ordered In<sub>0.25</sub>Ga<sub>0.75</sub>N [Cm], Mn<sub>Ga</sub> defect
functional: derived from HSE06, and from the study of a defect (r2SCAN, against HSE06's band edges)
distance of Mn's acceptor level from the nearer band edge: 0.44 eV